Crystal	Symmetry	Functional	Result
Ba2AlGa3O8	P3	PBEsol	average high-frequency dielectric constant 3.370; directionally averaged long-wavelength refractive index 1.836; optical birefringence (extraordinary minus ordinary) -0.013
Zn5S3Se2	C2	r2SCAN+D4	average high-frequency dielectric constant 5.820; directionally averaged long-wavelength refractive index 2.413